Calculated properties

r2SCAN+rVV10 run on Cu3 O4 Sn1 in P1 finished: net magnetic moment = 0.00 μB/atom
GGA-PBEsol run on Ca2 Ge5 La3 in C222₁ finished: net magnetic moment = 0.00 μB/atom
r²SCAN run on Al1 N5 Ti3 in I4₁/amd finished: net magnetic moment = 0.00 μB/atom
HSE run on Ac1 Mo2 O12 Ra4 Th1 in P2/m finished: net magnetic moment = 0.00 μB/atom
r²SCAN run on LiAlH4 in Pbcn finished: net magnetic moment = 0.00 μB/atom
HSE run on sodium zinc arsenate in P6₃ finished: net magnetic moment = 0.00 μB/atom
r2SCAN+rVV10 run on As8 Be7 Mg5 in P2₁/m finished: net magnetic moment = 0.00 μB/atom
r2SCAN+rVV10 run on BiGeSe4 in C2/m finished: net magnetic moment = 0.00 μB/atom
r²SCAN run on Ge1 Pd1 Sn1 in C2/m finished: net magnetic moment = 0.00 μB/atom
r²SCAN run on Ge1 Mn2 in P6₃/mmc finished: net magnetic moment = 0.00 μB/atom
r²SCAN run on Pt3C in R-3m finished: net magnetic moment = 0.00 μB/atom
r2SCAN+rVV10 run on titanium monoarsenide in Fm3̄m finished: net magnetic moment = 0.00 μB/atom
r2SCAN+rVV10 run on orthorhombic BiSbSe₃ finished: net magnetic moment = 0.00 μB/atom
revTPSS run on Co1 Fe2 P2 W1 in Pmn2₁ finished: net magnetic moment = 0.25 μB/atom
r2SCAN+U run on As2 Ni1 O4 in P4₂/mbc finished: net magnetic moment = 0.00 μB/atom
r2SCAN+rVV10 run on V3As2Se3 in C2/m finished: net magnetic moment = 0.00 μB/atom
r²SCAN run on Ag4 O12 Sb3 Ta1 in R3m finished: net magnetic moment = 0.00 μB/atom
r2SCAN+rVV10 run on GeTa2Te6 in C2/c finished: net magnetic moment = 0.00 μB/atom
r²SCAN run on Ca1 O5 Sc3 in Cmcm finished: net magnetic moment = 0.00 μB/atom
r2SCAN+U+rVV10 run on Fe1 O5 Pd1 Sb1 in P2₁ finished: net magnetic moment = 0.00 μB/atom
r²SCAN run on F4 Ni1 Pd1 in P2₁/c finished: net magnetic moment = 0.00 μB/atom
r2SCAN+U run on Fe1 Mg2 O6 Ru1 in R3 finished: net magnetic moment = 0.20 μB/atom
r2SCAN+rVV10 run on Ag1 As3 Ni3 in P6₃/m finished: net magnetic moment = 0.00 μB/atom
r²SCAN run on Li4IrO4 in P2/c (remark: the magnetic order is undecided) finished: net magnetic moment = 0.11 μB/atom